Calculated properties

BaGe3O4 [P-62c, No. 190]
functional: WC
heat of formation: -1.77 eV/atom